DFT results

1. In3Al2Sb3As2 (Cm), biaxially strained by +1% in the (001) plane: DFT (PBEsol) energy difference ΔE with respect to the unstrained lattice 1.562 meV per atom, average in-plane stress (σxx + σyy)/2 (tensile > 0) 0.845 GPa
2. Zr3NbTi2Ge4 (Amm2), biaxially strained by -1.6% in the (100) plane: PET-MAD-S 1.6 (machine-learned potential) energy difference ΔE with respect to the unstrained lattice 7.334 meV per atom, average in-plane stress (σxx + σyy)/2 (tensile > 0) -4.187 GPa